Simulation summary

rMS-RPBEl gives Hf4CoAg [P4/mmm, No. 123] an enthalpy of formation of -0.23 eV per atom.
r2SCAN meta-GGA gives Ca2Au3Ga [Cm, No. 8] an enthalpy of formation of -0.77 eV per atom.
WC gives TaTi2 [Cmmm] (remark: doubtful: it includes the strain energy of another functional's geometry) an enthalpy of formation of 0.10 eV per atom.
GGA-PBEsol predicts that AgCuMgSiSe4 [I-4, No. 82] has an enthalpy of formation of -0.49 eV per atom.
BEEF-vdW predicts that TaBTe [R-3m, No. 166] has an enthalpy of formation of -0.46 eV per atom.
r2SCAN+rVV10 predicts that Ga4PAsSb2 [R3m, No. 160] has an enthalpy of formation of -0.27 eV per atom.
GGA-PBEsol predicts that MgGaAlO4 [Imma, No. 74] has an enthalpy of formation of -2.62 eV per atom.
optB88-vdW gives Pt2CuAl [P4/mmm] an enthalpy of formation of -0.73 eV per atom.